Computed values

Task: estimate the PBE result for a (11-20) film of CsMgCl3 (about 7 Å thick (on the ordered crystal's own axes), with H for the outermost Cl).
Answer: E_vac − E_VBM 5.35 eV

Q: What does PBE give for the (0 1 0) Ga2AlAs3 surface in Imm2, #44 (thickness t = 6.1 Å)?
A: The E_vac − E_VBM is 5.23 eV.